ordered Hg$_{0.5}$Zn$_{0.5}$S$_{0.5}$Te$_{0.5}$ [No. 24]; PET-MAD-S 1.6+D3(BJ) (machine-learned potential); compression modulus 54 GPa
CsCuC$_{2}$ [No. 123]; rev-vdW-DF2; compression modulus 29 GPa
GaGeSb [No. 164]; PBEsol; compression modulus 54 GPa
SrRhSi [No. 129]; SevenNet-0 (machine-learned potential) (remark: doubtful: it relaxed to a cell whose proportions differ from the given one's by over 8%); compression modulus 40 GPa
HfPdCuGe$_{2}$ [No. 119]; PET-OMat-S (machine-learned potential); compression modulus 136 GPa
Na$_{3}$AuSe$_{2}$ [No. 167]; PBEsol; compression modulus 26 GPa
NaLi3TiS4 [P-43m]; PET-MAD-S 1.6 (machine-learned potential); compression modulus 24 GPa
CaPbTe$_{2}$ [No. 123]; LDA; compression modulus 49 GPa
Ba$_{2}$ScO$_{3}$Cl [No. 129]; PBEsol; compression modulus 73 GPa
Mg4Al [I4/m]; PBEsol; compression modulus 44 GPa
BaLu$_{2}$As$_{2}$ [No. 139]; PET-MAD-S 1.6 (machine-learned potential); compression modulus 40 GPa
Sc2S2Se [R-3m]; LDA; compression modulus 40 GPa